First-principles data

When tetragonal Ti2Ir3Ni2Al3 (P4mm) is calculated with WC, the density of states within about 0.2 eV of the Fermi level is 0.680 states/eV per atom.

When orthorhombic Ta3C (Cmcm) is calculated with GGA-PBEsol, the density of states within about 0.2 eV of the Fermi level is 0.483 states/eV per atom.